Simulation summary

[r2SCAN+rVV10] polar orthorhombic (Pca21) HfO2 with Gd on 12.5% of the cation sites and Nb on 12.5% of the cation sites, fully relaxed (zero stress), one Hf24Gd4Nb4O64 SQS realization, single ferroelectric domain, Voigt axes 1 ∥ long lattice vector and 3 ∥ P counted from fluorite (remark: not checked against measurements): elastic stiffness coefficient c44 (Voigt notation) = 88 GPa, elastic stiffness coefficient c55 (Voigt notation) = 84 GPa, elastic stiffness coefficient c66 (Voigt notation) = 126 GPa
[LAK + Landauer transport] [1-210]-tilt symmetric grain boundary on (30-32) in hcp-Ti (remark: the same calculation in r2SCAN missed its lab check; may depend on the cell's size): specific resistance = 2.33 fΩ m², average reflection probability R = 57.8 %, Landauer conductance per unit area = 0.2480 ×10¹⁵ S/m²
[PBEsol (partly with r2SCAN force constants) + T-matrix and Boltzmann transport] 4H-silicon carbide, F at an interstitial site, 4H host, 1×10²⁰ defects per cm³ in charge state -1, scattering by free electrons and holes omitted (remark: the same calculation in r2SCAN missed its lab check on dopants that give free carriers; the defect's scattering is probably a little low; from a small supercell, whose images affect the defect strongly): average defect scattering rate of 2 THz phonons from the force-constant difference alone = 0.11 ns⁻¹, average defect scattering rate of 3 THz phonons from the force-constant difference alone = 0.53 ns⁻¹, average defect scattering rate of 4 THz phonons from the force-constant difference alone = 1.6 ns⁻¹, average defect scattering rate of 6 THz phonons from the force-constant difference alone = 7.6 ns⁻¹, average defect scattering rate of 8 THz phonons from the force-constant difference alone = 28 ns⁻¹, average defect scattering rate of 12 THz phonons from the force-constant difference alone = 26 ns⁻¹
[PBEsol on rescaled r2SCAN geometries] titanium nitride (space group Fm-3m, No. 225), Cl at an interstitial site, Cl_N plus the kicked-out N atom, p_Cl2 = 1 bar, competing compounds not considered (remark: not checked against measurements; the small cell strains the interstitial, raising its energy): log10 of the equilibrium concentration of dissolved Cl in atoms per host atom at 100 °C = -115.3, log10 of the equilibrium concentration of dissolved Cl in atoms per host atom at 400 °C = -65.8, log10 of the equilibrium concentration of dissolved Cl in atoms per host atom at 800 °C = -42.7
[r2SCAN meta-GGA] monoclinic gallium(III) oxide, H–O complex (H(i)–O(i)), O site (3 × Ga, 1.84–1.94 Å), q = +1 (remark: such values missed their lab check): initial-state O 1s BE shift vs. pristine bulk (one atom, 3.3 Å from defect center) = 0.39 eV, initial-state O 1s BE shift vs. pristine bulk (one atom, 3.5 Å from defect center) = 0.56 eV
[scalar-relativistic ωB97M-V] isolated neutral Al–Os atom pair, lowest potential curve found, separated-atom asymptote set to zero (remark: not checked against measurements; lacks spin-orbit coupling, which matters here): interaction energy ΔE_int at 0.9 Å = 178.5 eV, interaction energy ΔE_int at 1 Å = 112.0 eV, interaction energy ΔE_int at 1.1 Å = 70.63 eV, interaction energy ΔE_int at 1.2 Å = 45.06 eV, interaction energy ΔE_int at 1.3 Å = 29.03 eV, interaction energy ΔE_int at 1.4 Å = 18.26 eV
[DFT (PBEsol)] Pd solute at the Σ9(114)[1-10] STGB in bcc Mo, 1 solute atom per 0.84 nm² (remark: the same calculation in r2SCAN missed its lab check): lowest segregation energy, referenced to a substitutional site in bulk Mo (negative values favour segregation) = -1.04 eV
[transition-state theory on r2SCAN+rVV10] amorphous SiO2 with 4.1 OH per nm², reaction O-H* + PCl3 → O-PCl2* + HCl, 1.45 nm² cell, gas at 10 Pa (remark: this method missed its lab check on sticking probabilities; one patch of a glass that a learned potential made; the slab has a lower form): activation energy of the reaction from the adsorbed state, from the local Arrhenius slope at 250 °C = 1.41 eV, log10 of the frequency factor for reaction of the adsorbed molecule in s⁻¹ at 250 °C = 12.3, log10 of the surface reaction rate constant relative to the adsorbed state, k in s⁻¹, T = 250 °C = -1.3, base-10 logarithm of the reverse rate coefficient in s⁻¹ at 250 °C = -0.5, log10 of the reaction probability per impingement at T = 250 °C = -12.3
[PBE0-D3(BJ)/SMD//B3LYP-D4] aqueous cleavage of the Si-N bond of SiCl(OH)2-NHSiH3 (a cluster model of nitride with leftover Cl) by H3PO4, microsolvated by 3 extra waters, 1 mol/L etchant, associative route (remark: this method missed its lab check): Gibbs free energy of association of the separated reactants into the reactant complex at 25 °C = 11.9 kJ/mol, Gibbs free energy change at 25 °C from the separated reactants to transition state 1 (Si-O bond-forming step) = 40.8 kJ/mol, ΔG of the first intermediate (adduct) vs. separated reactants at 25 °C = 11.2 kJ/mol, Gibbs free energy of TS2 (2 H transfers) relative to the separated reactants at 25 °C = 16.2 kJ/mol, Gibbs free energy of the second intermediate (adduct) relative to the separated reactants at 25 °C = 3.0 kJ/mol, ΔG(separated reactants → Si-N cleavage TS3) at 25 °C = 23.1 kJ/mol
[r2SCAN-D4/SMD//B3LYP-D4 with no outer waters and a literature proton hydration energy] C7H6O3(aq) ⇌ H⁺(aq) + C7H5O3⁻(aq), ligand, in any protonation state: salicylate (remark: the same calculation in ωB97M-V/SMD missed its lab check; the method's mean absolute error on like measurements is 3.4 log units): pK_a at 25 °C = 4.3
[r2SCAN+rVV10] a-HfO2 (6.7 OH/nm²), reaction O-H* + Hf(NMe2)4 → O-Hf(NMe2)3* + HNMe2 (Hf(NMe2)4 = tetrakis(dimethylamido)hafnium) at a full inhibitor layer of hexafluoroacetylacetone (enol) (bound by Hhfac + OH* → C5HO2F6* + H2O; 2.5 per nm²), less one molecule per cell,, supercell area of 1.19 nm² (remark: one patch of a glass that a learned potential made; the reference layer relaxed to a lower form): q_Bader of the reacting Hf atom at the transition state = 2.44 e, q_Bader of the reacting N atom at the transition state = -1.20 e
[ωB97X-D3(BJ)] gaseous TiF3(NMe2)⁻, doublet, anion of: (dimethylamido)trifluorotitanium: Hirshfeld charge on Ti = 0.44 e, algebraically smallest Hirshfeld charge of an individual fluorine atom = -0.37 e, most positive stockholder (Hirshfeld) charge of any F atom = -0.36 e, net charge on the dimethylamino ligand from Hirshfeld population analysis = -0.34 e, Hirshfeld ρ_s(Ti) = 0.90, least positive Hirshfeld spin population of any fluorine atom = 0.01
[r2SCAN+rVV10] amorphous C96H54 (a-C:H, [H] = 36 at.%), one H2O molecule, at rest in the deepest energy well of a single cell, centered 2.59 Å from the closest atom of the undisturbed matrix, with a closest H–H contact of 2.25 Å (remark: the glass is a bond-switching model; for the intact gas, which may also react with the glass): harmonic wavenumber ν̃ of the highest-frequency guest mode in a rigid glass matrix = 3810 cm^-1, harmonic vibrational frequency of the guest's 2nd highest mode with the glass atoms frozen = 3610 cm^-1, 3rd highest harmonic normal-mode frequency of the gas species with the glass network fixed = 1590 cm^-1, 4th highest harmonic frequency of the guest (host atoms fixed) = 410 cm^-1, 5th highest harmonic frequency of the guest (host atoms fixed) = 310 cm^-1, 6th highest harmonic frequency of the guest (host atoms fixed) = 110 cm^-1
[ωB97X-D3(BJ)] gas-phase reaction HfCpCl3 + HOSiH2OSiH2OH → Hf(OSiH2OSiH2OH)CpCl2 + HCl, second reactant: a molecular model of a pair of neighbouring silanols; surface modeled: silica: BO_Mayer(H–Cl) of the new bond in product 2 = 0.99
[scalar-relativistic r2SCAN] an isolated pair of neutral Cr and Pd atoms, lowest electronic state found, the interaction energy over the bare nuclei's repulsion (remark: not checked against measurements): screening function φ(2 Å) = -0.000140, screening function φ(2.2 Å) = -0.000214
[RPBE] a single Pd adatom on bare tetragonal W2N(001), of the β-Mo2N type, unreacted with the surface (remark: the same calculation in r2SCAN+rVV10 missed its lab check; the surface is metastable, as it has a lower form): adatom adsorption energy vs. free atom, sign chosen so that positive means bound = 3.70 eV
[r2SCAN meta-GGA] V_O defect in amorphous In-Ga-Zn oxide, In/Ga/Zn = 2/1/3, over 27 sampled electron-trap-capable sites, E_C − E_F = 0 eV (remark: a learned potential made the glass; not checked against measurements): percentage of sites whose stable charge state is +2 = 93 %, percentage of sites whose stable charge state is 0 = 7 %
[rev-vdW-DF2] pristine Si(001)(2×1), band of the wag of SiH2 bonded to two Si (one mode per cell) at the reacting site after the step SiH2(g) → SiH2* (at the two atoms of one dimer (bare Si and bare Si)), simulation cell of 2.4 nm² (remark: not checked against measurements; the product may have lower forms): integrated IR absorption intensity per cell, polarised along the surface normal = 0.0 km/mol
[scalar-relativistic r2SCAN] isolated neutral Se–Zr atom pair, lowest electronic state identified: HOMO energy at 0.3 Å = -1.60 eV, HOMO energy at 0.35 Å = -4.22 eV, HOMO energy at 0.4 Å = -4.41 eV, HOMO energy at 0.45 Å = -4.06 eV, HOMO energy at 0.5 Å = -3.95 eV, HOMO energy at 0.6 Å = -4.84 eV
[ωB97M-V/C-PCM//B3LYP-D4] aqueous Si–N bond cleavage in Si(NHSiH3)2(OH)-NHSiH3 (Si3N4 cluster model) by H2O with the assistance of H2SO4, associative mechanism, 3 additional explicit waters, preformed etchant complex at 1 mol/L (remark: this method missed its lab check): Gibbs free energy of the third intermediate (adduct) relative to the separated reactants at 25 °C = 2.5 kJ/mol, free energy of the Si–N bond-breaking transition state TS4 relative to the isolated reactants at 25 °C = 11.7 kJ/mol, relative Gibbs energy of the post-reaction complex (25 °C, separated reactants as zero) = -46.2 kJ/mol
[r2SCAN with HSE06 band edges] MgO (space group Fm-3m), Au on Mg's site (remark: this method missed its lab check on levels): no-phonon line energy for hole trapping by the defect in charge state -1 = 3.58 eV, reorganization energy for hole capture by the q = -1 defect = 1.19 eV, avg. phonon energy (h⁺ capture at q = -1) = 69 meV, Huang–Rhys factor S (lower bound, hole capture, q = -1) = 17.2, classical activation energy for non-radiative capture of a hole by the defect with charge -1 = 1.20 eV, luminescence band width at 300 K for capture of a hole by the defect with charge -1 = 0.72 eV
[LAK on r2SCAN geometries] amorphous 4:2:3 indium-gallium-zinc oxide, In atom (bonded to 5 O; 3.85 Å from the defect) at interstitial H (charge -1; as H on metal; nearest metals In at 1.9 Å, In at 2.1 Å, In at 3.0 Å, Zn at 3.3 Å and Ga at 3.6 Å) (remark: such values missed their lab check, which had only other elements; a learned potential made the glass; usually not the lowest form at this charge; the sign means little, as η is near 1): indium-115 quadrupolar coupling C_Q = 83 MHz
[r2SCAN+rVV10] β-ZrF4(100) slab, reaction Zr(acac)4* → Zr vacancy + Zr(acac)4(g) at a top Zr atom (originally bonded to 6 F), cell area 1.54 nm² (remark: not checked against measurements; a state may be metastable; crowded by its periodic images): E_des of the etch product = 3.94 eV
[harmonic transition-state theory on r2SCAN+rVV10//rev-vdW-DF2] SiH3SiH2SiH2 dissociation into SiH3SiH2 and SiH2 on the Ni-terminated (100) surface of δ-Ni2Si (lattice axes b < a < c) (remark: the same calculation in rev-vdW-DF2 missed its lab check on barriers; a bond is so stretched that an adsorbate may be little more than its pieces; only an estimate, as no saddle converged): base-10 logarithm of the per-site reverse rate constant in s⁻¹ at 300 °C and unit coverages = 5.0